First-principles data

Q: What does r²SCAN+rVV10 give for MAX-phase CGaMn2?
A: The shear modulus μ is 101 GPa and the E is 254 GPa.

Q: What does r²SCAN give for CuIn3Sb2Te2 (No. 115)?
A: The shear modulus μ is 22 GPa and the E is 56 GPa.

Q: What does r²SCAN give for Nb3B3C (Cmcm)?
A: The shear modulus μ is 202 GPa and the E is 490 GPa.

Task: estimate the r²SCAN+rVV10 result for AgCrSe2 (No. 160).
Answer: shear modulus μ 25 GPa and E 68 GPa

Task: estimate the r²SCAN result for InS3Sc (No. 109).
Answer: shear modulus μ 25 GPa and E 66 GPa

Q: What does r²SCAN give for LiMgVO4 (Cmcm)?
A: The shear modulus μ is 61 GPa and the E is 152 GPa.

Q: What does r²SCAN+D4 give for Ag(C5H5N)(SCN) (P212121)?
A: The shear modulus μ is 3 GPa and the E is 7 GPa.

Q: What does r²SCAN give for As2CaZn2 (No. 164)?
A: The shear modulus μ is 41 GPa and the E is 102 GPa.

Task: estimate the r²SCAN result for beta-USi2 (P6/mmm).
Answer: shear modulus μ 63 GPa and E 156 GPa

Task: estimate the r²SCAN result for Cu3Li3Pd (No. 176).
Answer: shear modulus μ 28 GPa and E 73 GPa

Q: What does r²SCAN give for AlSbTa6 (No. 200)?
A: The shear modulus μ is 52 GPa and the E is 143 GPa.

Task: estimate the r²SCAN result for BeO8Re2 (No. 164).
Answer: shear modulus μ 17 GPa and E 44 GPa

Task: estimate the r²SCAN result for CoInSc2 (No. 225).
Answer: shear modulus μ 47 GPa and E 120 GPa

Task: estimate the GGA-PBEsol result for W3Cr5 (Amm2).
Answer: shear modulus μ 130 GPa and E 339 GPa

Q: What does r²SCAN give for LaS3Sb (No. 14)?
A: The shear modulus μ is 19 GPa and the E is 47 GPa.

Q: What does r²SCAN give for CsC4O3N2H4Br (No. 14)?
A: The shear modulus μ is 7 GPa and the E is 17 GPa.